Computed values

## polar orthorhombic (Pca21) HfO2 with Y on 6.25% of the cation sites and compensating vacancies on 1.56% of the O sites, (111) film at -1% biaxial strain, one quasi-random Hf30Y2O63 cell, single domain, axis 1 the long one and 3 along the polarization as counted from fluorite
GGA-PBEsol results
remark: not checked against measurements
elastic tensor component C44: 86 GPa
elastic tensor component C55: 85 GPa
elastic tensor component C66: 123 GPa

## polar orthorhombic HfO2 containing Ce on 6.25% of the cation sites in a planar arrangement, adjacent cation planes normal to the b axis being filled in turn, mechanically free, Hf30Ce2O64 cell, monodomain, long axis as 1, polarization as 3, sign of P taken from the fluorite reference
HSE results
remark: not checked against measurements
elastic tensor component C44: 96 GPa
elastic tensor component C55: 87 GPa
elastic tensor component C66: 128 GPa

## polar orthorhombic Hf0.5Zr0.5O2 with Si substituting for 6.25% of the cations, film orientation (111), biaxial strain -1%, alloy model: one Hf15Zr15Si2O64 SQS, domain state: single, tensor axes: 1 = long axis, 3 = P direction from the fluorite reference
r²SCAN results
remark: not checked against measurements
elastic tensor component C44: 83 GPa
elastic tensor component C55: 37 GPa
elastic tensor component C66: 97 GPa

## HfO2 (polar orthorhombic, No. 29) doped with Y and Ta on 6.25% and 6.25% of the cation sites respectively, film orientation (001), biaxial strain -2%, alloy model: one Hf28Y2Ta2O64 SQS, domain state: single, tensor axes: 1 = long axis, 3 = P direction from the fluorite reference
r2SCAN+rVV10 results
remark: not checked against measurements
elastic tensor component C44: 99 GPa
elastic tensor component C55: 108 GPa
elastic tensor component C66: 156 GPa

## Hf0.5Zr0.5O2 (polar orthorhombic, Pca2_1) with Ca on 3.12% of cation sites and O-site vacancies of which 1.56% of O sites are compensating and 3.12% uncompensated, at zero stress, single quasirandom Zr16Hf15CaO61 supercell without domain walls, tensor axes: 1 long axis, 3 along P (P = 0 in fluorite)
r2SCAN+rVV10 results
remark: not checked against measurements
elastic tensor component C44: 84 GPa
elastic tensor component C55: 83 GPa
elastic tensor component C66: 116 GPa

## polar o-HfO2 with 12.5% of the cations replaced by Yb and 3.12% of the O sites left vacant as compensation, at zero stress, single quasirandom Hf28Yb4O62 supercell without domain walls, tensor axes: 1 long axis, 3 along P (P = 0 in fluorite)
GGA-PBEsol results
remark: not checked against measurements
elastic tensor component C44: 74 GPa
elastic tensor component C55: 56 GPa
elastic tensor component C66: 101 GPa

## polar orthorhombic (Pca21) Hf0.5Zr0.5O2 with Ga on 6.25% of the cation sites and Ta on 6.25% of the cation sites, stress-free, one quasi-random Hf14Zr14Ga2Ta2O64 cell, single domain, axis 1 the long one and 3 along the polarization as counted from fluorite
HSE results
remark: not checked against measurements
elastic tensor component C44: 85 GPa
elastic tensor component C55: 70 GPa
elastic tensor component C66: 112 GPa

## polar o-HfO2 with 6.25% of the cations replaced by Ca and 3.12% of the O sites left vacant as compensation, at zero stress, single quasirandom Hf30Ca2O62 supercell without domain walls, tensor axes: 1 long axis, 3 along P (P = 0 in fluorite)
r²SCAN results
remark: not checked against measurements
elastic tensor component C44: 88 GPa
elastic tensor component C55: 77 GPa
elastic tensor component C66: 111 GPa

## Zr-doped polar orthorhombic (Pca2_1) HfO2 with Zr on 25% of cation sites, the dopants filling adjacent cation planes normal to the polar phase's c axis in turn, mechanically free, Hf24Zr8O64 cell, monodomain, long axis as 1, polarization as 3, sign of P taken from the fluorite reference
DFT-LDA results
remark: not checked against measurements
elastic tensor component C44: 94 GPa
elastic tensor component C55: 100 GPa
elastic tensor component C66: 142 GPa

## Hf0.5Zr0.5O2 in the polar orthorhombic Pca2_1 structure with Al replacing 3.12% and Ga replacing 3.12% of the cations, charge-balanced by vacancies on 1.56% of the O sites, at zero stress, single quasirandom Hf15Zr15AlGaO63 supercell without domain walls, tensor axes: 1 long axis, 3 along P (P = 0 in fluorite)
r2SCAN+rVV10 results
remark: not checked against measurements
elastic tensor component C44: 70 GPa
elastic tensor component C55: 63 GPa
elastic tensor component C66: 102 GPa

## polar orthorhombic (Pca21) HfO2 with Y on 6.25% of the cation sites, compensating vacancies on 1.56% of the O sites and uncompensated vacancies on 3.12% of the O sites, stress-free, one quasi-random Hf30Y2O61 cell, single domain, axis 1 the long one and 3 along the polarization as counted from fluorite
r2SCAN+rVV10 results
remark: not checked against measurements; an electronic state is unsure
elastic tensor component C44: 93 GPa
elastic tensor component C55: 87 GPa
elastic tensor component C66: 125 GPa

## polar orthorhombic ZrO2 with Ti substituting for 6.25% of the cations, film orientation (001), biaxial strain +1%, alloy model: one Zr30Ti2O64 SQS, domain state: single, tensor axes: 1 = long axis, 3 = P direction from the fluorite reference
GGA-PBEsol results
remark: not checked against measurements
elastic tensor component C44: 75 GPa
elastic tensor component C55: 62 GPa
elastic tensor component C66: 101 GPa